{"compound": "trigonal SnSi5C4Ge2", "space_group": "P3m1, #156", "system": "neutral silicon antisite on the germanium site (SiGe) (3-fold site), 36-atom simulation cell, with respect to the elemental phases", "method": "PBE+D3(BJ)", "remark": "doubtful: it includes the strain energy of another functional's geometry", "E_f [eV]": -0.29}
{"compound": "Al", "space_group": "Fm-3m", "system": "(111) surface, 9.3 Å film", "method": "DFT (LDA)", "density of states within about 0.2 eV of the Fermi energy [states/eV per atom]": 0.481}